DFT results

* wurtzite GaN doped with 16.7% B on the cation sites, (0001) film, -3% epitaxial strain, one Ga40B8N48 SQS supercell, single-domain state: GGA-PBEsol (remark: not checked against measurements) piezoelectric stress coefficient e33 -0.22 C/m2, piezoelectric stress coefficient e31 -0.73 C/m2, piezoelectric stress coefficient e15 -0.43 C/m2, piezoelectric stress constant e31,f of a clamped thin film -0.67 C/m2
* wurtzite Al0.75Sc0.25N with substitutional Zn on 6.25% of cations, charge-compensated by N vacancies on 2.08% of the N sublattice, zero stress, one Al33Sc12Zn3N47 special quasirandom structure (SQS), single-domain: r²SCAN (remark: not checked against measurements) piezoelectric stress coefficient e33 1.96 C/m2, piezoelectric stress coefficient e31 -0.60 C/m2, piezoelectric stress coefficient e15 -0.28 C/m2, piezoelectric stress constant e31,f of a clamped thin film -1.56 C/m2
* cation-deficient wurtzite GaN with 4.17% of cation sites vacant to compensate Ti on 12.5% of cation sites, zero stress, one Ga40Ti6N48 special quasirandom structure (SQS), single-domain: r2SCAN+rVV10 (remark: not checked against measurements) piezoelectric stress coefficient e33 0.98 C/m2, piezoelectric stress coefficient e31 -0.34 C/m2, piezoelectric stress coefficient e15 -0.25 C/m2, piezoelectric stress constant e31,f of a clamped thin film -0.65 C/m2
* polar orthorhombic (Pca21) HfO2 with Ce on 18.8% of the cation sites, stress-free, one quasi-random Hf26Ce6O64 cell, single domain, axis 1 the long one and 3 along the polarization as counted from fluorite: LDA (remark: not checked against measurements) piezoelectric stress coefficient e33 -1.40 C/m2, piezoelectric stress coefficient e31 -0.73 C/m2, piezoelectric stress coefficient e32 -1.11 C/m2, piezoelectric stress coefficient e15 0.00 C/m2, piezoelectric stress coefficient e24 0.73 C/m2
* wurtzite Al0.75Sc0.25N doped with 16.7% La on the cation sites, zero stress, one Al28Sc12La8N48 special quasirandom structure (SQS), single-domain: LDA (remark: not checked against measurements) piezoelectric stress coefficient e33 2.26 C/m2, piezoelectric stress coefficient e31 -0.76 C/m2, piezoelectric stress coefficient e15 -0.61 C/m2, piezoelectric stress constant e31,f of a clamped thin film -2.11 C/m2
* wurtzite AlN with Sc on 33.3% of the cation sites, with the dopants filling adjacent basal planes in turn, stress-free, Al32Sc16N48 cell, single domain: HSE piezoelectric stress coefficient e33 1.62 C/m2, piezoelectric stress coefficient e31 -0.53 C/m2, piezoelectric stress coefficient e15 -0.38 C/m2, piezoelectric stress constant e31,f of a clamped thin film -1.28 C/m2
* wurtzite GaN doped with 33.3% La on the cation sites, zero stress, one Ga32La16N48 special quasirandom structure (SQS), single-domain: r²SCAN (remark: not checked against measurements) piezoelectric stress coefficient e33 0.95 C/m2, piezoelectric stress coefficient e31 -0.95 C/m2, piezoelectric stress coefficient e15 -0.68 C/m2, piezoelectric stress constant e31,f of a clamped thin film -1.40 C/m2
* wurtzite Al0.67Sc0.33N with Ca on 2.08% of the cation sites and Hf on 2.08% of the cation sites, stress-free, one quasi-random Al30Sc16HfCaN48 cell, single domain: LDA (remark: not checked against measurements) piezoelectric stress coefficient e33 2.95 C/m2, piezoelectric stress coefficient e31 -0.80 C/m2, piezoelectric stress coefficient e15 -0.26 C/m2, piezoelectric stress constant e31,f of a clamped thin film -3.17 C/m2
* Pca2_1 HfO2:(Gd,Si) with 6.25% Gd and 3.12% Si on the cation sublattice and 1.56% charge-compensating V_O on the O sublattice, σ = 0, Hf29Gd2SiO63 SQS (one configuration), monodomain, direction 1 = longest axis, direction 3 = +P defined from the fluorite structure: r2SCAN+rVV10 (remark: not checked against measurements) piezoelectric stress coefficient e33 -0.81 C/m2, piezoelectric stress coefficient e31 -0.78 C/m2, piezoelectric stress coefficient e32 -0.94 C/m2, piezoelectric stress coefficient e15 0.06 C/m2, piezoelectric stress coefficient e24 0.74 C/m2
* wurtzite AlN doped with 16.7% Y on the cation sites, (0001) film, +2% epitaxial strain, one Al40Y8N48 SQS supercell, single-domain state: r2SCAN+rVV10 (remark: not checked against measurements) piezoelectric stress coefficient e33 2.15 C/m2, piezoelectric stress coefficient e31 -0.61 C/m2, piezoelectric stress coefficient e15 -0.24 C/m2, piezoelectric stress constant e31,f of a clamped thin film -1.54 C/m2
* wurtzite BeO doped with 50% Mg on the cation sites, zero stress, one Be24Mg24O48 special quasirandom structure (SQS), single-domain: LDA (remark: not checked against measurements) piezoelectric stress coefficient e33 2.32 C/m2, piezoelectric stress coefficient e31 -0.66 C/m2, piezoelectric stress coefficient e15 -0.26 C/m2, piezoelectric stress constant e31,f of a clamped thin film -2.14 C/m2
* wurtzite Al0.75Sc0.25N doped with 8.33% B on the cation sites, (0001) film, +3% epitaxial strain, one Al32Sc12B4N48 SQS supercell, single-domain state: GGA-PBEsol (remark: not checked against measurements) piezoelectric stress coefficient e33 3.45 C/m2, piezoelectric stress coefficient e31 -0.52 C/m2, piezoelectric stress coefficient e15 -0.08 C/m2, piezoelectric stress constant e31,f of a clamped thin film -3.13 C/m2
* GaN (wurtzite), Li content 12.5% and Ti content 25% of cation sites, zero stress, one Ga30Ti12Li6N48 special quasirandom structure (SQS), single-domain: GGA-PBEsol (remark: not checked against measurements; functionals disagree widely) piezoelectric stress coefficient e33 1.33 C/m2
* polar orthorhombic ZrO2 with Ce substituting for 12.5% of the cations, ε_biax = +2%, (111) film, one Zr28Ce4O64 SQS, monodomain, axes: 1 long, 3 along P (P = 0 in fluorite): r²SCAN (remark: not checked against measurements) piezoelectric stress coefficient e33 -1.60 C/m2, piezoelectric stress coefficient e31 -2.98 C/m2, piezoelectric stress coefficient e32 -2.11 C/m2, piezoelectric stress coefficient e15 -0.41 C/m2, piezoelectric stress coefficient e24 0.71 C/m2
* Pca21-phase ZrO2 in which Ge fills adjacent cation planes normal to b in turn, on 6.25% of the cation sites, fully relaxed (zero stress), Zr30Ge2O64 supercell, single ferroelectric domain, Voigt axes 1 ∥ long lattice vector and 3 ∥ P counted from fluorite: r2SCAN+rVV10 (remark: not checked against measurements) piezoelectric stress coefficient e33 -2.27 C/m2, piezoelectric stress coefficient e31 -1.84 C/m2, piezoelectric stress coefficient e32 -2.57 C/m2, piezoelectric stress coefficient e15 -0.40 C/m2, piezoelectric stress coefficient e24 0.79 C/m2
* AlN in the B4 (wurtzite) structure, stress-free, single domain: r2SCAN+rVV10 piezoelectric stress coefficient e33 1.51 C/m2, piezoelectric stress coefficient e31 -0.60 C/m2, piezoelectric stress coefficient e15 -0.32 C/m2, piezoelectric stress constant e31,f of a clamped thin film -1.02 C/m2
* polar orthorhombic (Pca21) HfO2 with Pb on 3.12% of the cation sites and compensating vacancies on 1.56% of the O sites, σ = 0, Hf31PbO63 SQS (one configuration), monodomain, direction 1 = longest axis, direction 3 = +P defined from the fluorite structure: GGA-PBEsol (remark: not checked against measurements) piezoelectric stress coefficient e33 -1.28 C/m2, piezoelectric stress coefficient e31 -1.56 C/m2, piezoelectric stress coefficient e32 -1.51 C/m2, piezoelectric stress coefficient e15 -0.23 C/m2, piezoelectric stress coefficient e24 0.65 C/m2
* AlN (wurtzite), Mg content 16.7% and Zr content 16.7% of cation sites, zero stress, one Al32Mg8Zr8N48 special quasirandom structure (SQS), single-domain: LDA (remark: not checked against measurements) piezoelectric stress coefficient e33 2.61 C/m2, piezoelectric stress coefficient e31 -0.76 C/m2, piezoelectric stress coefficient e15 -0.34 C/m2, piezoelectric stress constant e31,f of a clamped thin film -2.30 C/m2
* wurtzite AlN with Mg on 8.33% of the cation sites and Si on 8.33% of the cation sites, (0001) film at +3% biaxial strain, one quasi-random Al40Mg4Si4N48 cell, single domain: GGA-PBEsol (remark: not checked against measurements) piezoelectric stress coefficient e33 2.28 C/m2, piezoelectric stress coefficient e31 -0.47 C/m2, piezoelectric stress coefficient e15 -0.14 C/m2, piezoelectric stress constant e31,f of a clamped thin film -1.43 C/m2
* AlN (wurtzite), Zn content 8.33% and Hf content 8.33% of cation sites, (0001) film, 0% epitaxial strain, one Al40Zn4Hf4N48 SQS supercell, single-domain state: GGA-PBEsol (remark: not checked against measurements) piezoelectric stress coefficient e33 1.86 C/m2, piezoelectric stress coefficient e31 -0.70 C/m2, piezoelectric stress coefficient e15 -0.33 C/m2, piezoelectric stress constant e31,f of a clamped thin film -1.42 C/m2
* wurtzite Al0.67Sc0.33N doped with 16.7% Y on the cation sites, (0001) film, +1% epitaxial strain, one Al24Sc16Y8N48 SQS supercell, single-domain state: r²SCAN (remark: not checked against measurements) piezoelectric stress coefficient e33 3.12 C/m2, piezoelectric stress coefficient e31 -0.77 C/m2, piezoelectric stress coefficient e15 -0.17 C/m2, piezoelectric stress constant e31,f of a clamped thin film -3.22 C/m2
* polar orthorhombic HfO2 (space group Pca2_1) with 3.12% of the cations replaced by Sc and 3.12% by Ta, σ = 0, Hf30ScTaO64 SQS (one configuration), monodomain, direction 1 = longest axis, direction 3 = +P defined from the fluorite structure: LDA (remark: not checked against measurements) piezoelectric stress coefficient e33 -1.45 C/m2, piezoelectric stress coefficient e31 -1.31 C/m2, piezoelectric stress coefficient e32 -1.37 C/m2, piezoelectric stress coefficient e15 -0.17 C/m2, piezoelectric stress coefficient e24 0.71 C/m2
* wurtzite AlN with Be on 6.25% of the cation sites and compensating vacancies on 2.08% of the N sites, stress-free, one quasi-random Al45Be3N47 cell, single domain: r2SCAN+rVV10 (remark: not checked against measurements) piezoelectric stress coefficient e33 1.53 C/m2, piezoelectric stress coefficient e31 -0.54 C/m2, piezoelectric stress coefficient e15 -0.28 C/m2, piezoelectric stress constant e31,f of a clamped thin film -0.99 C/m2
* AlN (wurtzite), B content 16.7% and Lu content 16.7% of cation sites, zero stress, one Al32B8Lu8N48 special quasirandom structure (SQS), single-domain: HSE (remark: not checked against measurements) piezoelectric stress coefficient e33 1.75 C/m2, piezoelectric stress coefficient e31 -0.69 C/m2, piezoelectric stress coefficient e15 -0.24 C/m2, piezoelectric stress constant e31,f of a clamped thin film -1.43 C/m2
* wurtzite AlN doped with 4.17% B on the cation sites, (0001) film, -3% epitaxial strain, one Al46B2N48 SQS supercell, single-domain state: GGA-PBEsol (remark: not checked against measurements) piezoelectric stress coefficient e33 1.01 C/m2, piezoelectric stress coefficient e31 -0.79 C/m2, piezoelectric stress coefficient e15 -0.54 C/m2, piezoelectric stress constant e31,f of a clamped thin film -1.04 C/m2
* polar orthorhombic Hf0.5Zr0.5O2 (space group Pca2₁), ε_biax = -1%, (011) film, one Hf16Zr16O64 SQS, monodomain, axes: 1 long, 3 along P (P = 0 in fluorite): LDA (remark: not checked against measurements) piezoelectric stress coefficient e33 -1.66 C/m2, piezoelectric stress coefficient e31 -0.99 C/m2, piezoelectric stress coefficient e32 -1.44 C/m2, piezoelectric stress coefficient e15 -0.09 C/m2, piezoelectric stress coefficient e24 0.81 C/m2
* wurtzite AlN:Mg,Hf (12.5 cation% Mg, 12.5 cation% Hf, dopants filling adjacent basal cation planes sequentially), unstrained single-domain Al36Mg6Hf6N48 supercell: GGA-PBEsol (remark: not checked against measurements) piezoelectric stress coefficient e33 1.38 C/m2, piezoelectric stress coefficient e31 -0.49 C/m2, piezoelectric stress coefficient e15 -0.43 C/m2, piezoelectric stress constant e31,f of a clamped thin film -1.01 C/m2
* wurtzite GaN doped with 25% Sc on the cation sites, (0001) film, -3% epitaxial strain, one Ga36Sc12N48 SQS supercell, single-domain state: r2SCAN+rVV10 (remark: not checked against measurements) piezoelectric stress coefficient e33 0.72 C/m2, piezoelectric stress coefficient e31 -0.68 C/m2, piezoelectric stress coefficient e15 -0.47 C/m2, piezoelectric stress constant e31,f of a clamped thin film -0.96 C/m2
* AlN (wurtzite), Zn content 12.5% and Hf content 12.5% of cation sites, zero stress, one Al36Zn6Hf6N48 special quasirandom structure (SQS), single-domain: GGA-PBEsol (remark: not checked against measurements) piezoelectric stress coefficient e33 2.31 C/m2, piezoelectric stress coefficient e31 -0.78 C/m2, piezoelectric stress coefficient e15 -0.30 C/m2, piezoelectric stress constant e31,f of a clamped thin film -1.90 C/m2
* polar orthorhombic (Pca21) HfO2 with La on 12.5% of the cation sites and compensating vacancies on 3.12% of the O sites, ε_biax = 0%, (111) film, one Hf28La4O62 SQS, monodomain, axes: 1 long, 3 along P (P = 0 in fluorite): GGA-PBEsol (remark: not checked against measurements) piezoelectric stress coefficient e33 -0.27 C/m2, piezoelectric stress coefficient e31 -0.83 C/m2, piezoelectric stress coefficient e32 -1.00 C/m2, piezoelectric stress coefficient e15 0.00 C/m2, piezoelectric stress coefficient e24 0.64 C/m2
* polar orthorhombic (Pca21) Hf0.5Zr0.5O2 with Tm on 18.8% of the cation sites and compensating vacancies on 4.69% of the O sites, σ = 0, Hf13Zr13Tm6O61 SQS (one configuration), monodomain, direction 1 = longest axis, direction 3 = +P defined from the fluorite structure: LDA (remark: not checked against measurements; the polar phase is strongly distorted) piezoelectric stress coefficient e33 -0.44 C/m2, piezoelectric stress coefficient e31 1.73 C/m2, piezoelectric stress coefficient e32 -0.56 C/m2, piezoelectric stress coefficient e15 0.34 C/m2, piezoelectric stress coefficient e24 0.97 C/m2
* zirconium-doped Pca2_1 HfO2 (25% of cation sites) with the dopants filling neighbouring cation planes perpendicular to the polar c axis successively, fully relaxed (zero stress), Hf24Zr8O64 supercell, single ferroelectric domain, Voigt axes 1 ∥ long lattice vector and 3 ∥ P counted from fluorite: r2SCAN+rVV10 (remark: not checked against measurements) piezoelectric stress coefficient e33 -1.45 C/m2, piezoelectric stress coefficient e31 -1.58 C/m2, piezoelectric stress coefficient e32 -1.54 C/m2, piezoelectric stress coefficient e15 -0.23 C/m2, piezoelectric stress coefficient e24 0.67 C/m2